We ran r²SCAN on Hg2Ir4Sc3 [I4/mmm] and found that its net magnetization is 0.00 μ_B/atom.
When Ca3Pb4Se7 [R3] is calculated with HSE, the computed energy band gap is 2.10 eV.
We ran r2SCAN+U ΔSCF, scaled to measurement on BaSrCaH4Br2 [P4/nmm] and found that its estimated energy of the first Ce³⁺ 4f–5d absorption band is 1.80 eV.
We ran r²SCAN on TaNbPt4 [C2/m] and found that its compression modulus is 270 GPa.